With HSE06, we obtain for TaNb5 (space group Cmmm) a lowest optical phonon at the zone centre (negative if imaginary) of 111.0 cm⁻¹. Calculations on LaLuCu2O2Te2 (space group P4mm) (using the LaLuCu2O2Se2 cell parameters) with PBEsol yield a lowest optical phonon at the zone centre (negative if imaginary) of 61.45 cm⁻¹.